Simulation summary

With DFT-HSE06, we obtain for monoclinic AlPO4 (P21, no. 4) a calculated minimum direct band gap of 7.44 eV. With the RPA on formation and cohesion (on r2SCAN's orbitals), we obtain for rhombohedral Ba3(AsO4)2 (R-3m, no. 166) a cohesive energy in the random-phase approximation of 4.98 eV per atom and a formation energy in the random phase approximation of -2.62 eV per atom. When it is measured, the formation enthalpy is -3421 kJ/mol (298 K).